Q: What does r2SCAN+rVV10 give for CsP₄O₆Cl (P6/mmm)?
A: The mass density is 3.26 g cm⁻³, the formation energy ΔEcp relative to the most competing phases is 153 meV/atom and the cohesive energy of the solid is 4.53 eV atom⁻¹.

Q: What does HSE06 give for LiICl₄ (P1̄)?
A: The calculated smallest valence-to-conduction band separation at the same k-point is 2.91 eV.

Q: What does r2SCAN+rVV10 give for RbTlI2 (P4/mmm)?
A: The calculated E_gap is 2.36 eV.

Q: What does r2SCAN give for KPH2 (Imm2)?
A: The average volume per atom is 20.3 Å³/atom.